Calculated properties

HSE06 gives SrBe2H6 (C2/m) a calculated bandgap energy of 4.17 eV.
r2SCAN+U predicts that CuCdGe2O6 (#15) has a calculated bandgap energy of 1.97 eV.
HSE06 gives CsSrTiF6 (#74) a calculated bandgap energy of 3.24 eV.
HSE06 predicts that AgInSbSe4 (Imma) has a calculated bandgap energy of 0.00 eV.
HSE06 predicts that BeH2Br2 (#15) has a calculated bandgap energy of 5.52 eV.
r2SCAN gives CaAg2Al5 (#71) a calculated bandgap energy of 0.00 eV.
HSE06 gives C11H6N2O (#14) a calculated bandgap energy of 3.79 eV.
r2SCAN gives DyRu2Zn20 (#227) (remark: 4f levels left out) a calculated bandgap energy of 0.00 eV.
HSE06 predicts that AgNiTiS3 (#11) has a calculated bandgap energy of 1.05 eV.
HSE06 predicts that C3H4KN3OS3 (#2) has a calculated bandgap energy of 3.15 eV.
GW (G0W0@r2SCAN) gives BaSr2GaO4F (#140) a calculated bandgap energy of 6.57 eV.
HSE06 gives C12H9AuCl3N3 (P-1) a calculated bandgap energy of 2.34 eV.
r2SCAN predicts that Li2PbBeO4 (I-4) has a calculated bandgap energy of 2.06 eV.
HSE06 gives Rb3CaPb2Br9 (P-3m1) a calculated bandgap energy of 3.62 eV.
HSE06 gives Au2ZnSn (Pmmn) a calculated bandgap energy of 0.00 eV.
HSE06 gives CaMoF5 (#14) a calculated bandgap energy of 4.04 eV.